DFT results

## HgGa₂Cl₈ [C2/m, No. 12]
r2SCAN+rVV10 results
computed least direct gap: 3.12 eV
computed band gap with spin-orbit coupling: 3.11 eV

## BaY₂Ge₃O₁₀ [P2₁/m, No. 11]
HSE06 hybrid DFT results
computed least direct gap: 5.51 eV
computed band gap with spin-orbit coupling: 5.51 eV

## Ba₂Zn₃Sb₂O₂ [I4/mmm, No. 139]
HSE06 hybrid DFT results
computed least direct gap: 0.37 eV
computed band gap with spin-orbit coupling: 0.05 eV
computed least direct gap with spin-orbit coupling: 0.12 eV

## Ca₂Al₂Sn₂O₉ [Pbcn, No. 60]
HSE06 hybrid DFT results
computed least direct gap: 4.84 eV
computed band gap with spin-orbit coupling: 4.84 eV
computed least direct gap with spin-orbit coupling: 4.84 eV

## Ra₂BiNbO₆ [R3̄, No. 148]
r2SCAN meta-GGA results
computed least direct gap: 2.61 eV
computed band gap with spin-orbit coupling: 2.18 eV

## Na3In(PO4)2 [P21/c]
HSE06 hybrid DFT results
computed least direct gap: 5.64 eV
computed band gap with spin-orbit coupling: 5.50 eV

## BaLaAuO₃ [Cmcm, No. 63]
HSE06 hybrid DFT results
computed least direct gap: 3.64 eV
computed band gap with spin-orbit coupling: 3.38 eV
computed least direct gap with spin-orbit coupling: 3.50 eV

## GaZrSbO₆ [P4₂nm, No. 102]
HSE06 hybrid DFT results
computed least direct gap: 4.41 eV
computed band gap with spin-orbit coupling: 4.42 eV
computed least direct gap with spin-orbit coupling: 4.42 eV

## TlZnInCl₄ [P2₁/m, No. 11]
HSE06 hybrid DFT results
computed least direct gap: 3.98 eV
computed band gap with spin-orbit coupling: 3.67 eV
computed least direct gap with spin-orbit coupling: 3.76 eV

## Co₄B₂S₆O₂₅ [P1̄, No. 2]
r2SCAN+U results
computed least direct gap: 3.73 eV

## tungsten hexaiodide [P3̄1m, No. 162]
HSE06 hybrid DFT results
computed least direct gap: 0.10 eV
computed band gap with spin-orbit coupling: 0.00 eV

## CdRuF6 [R-3]
HSE06 hybrid DFT results
computed least direct gap: 2.38 eV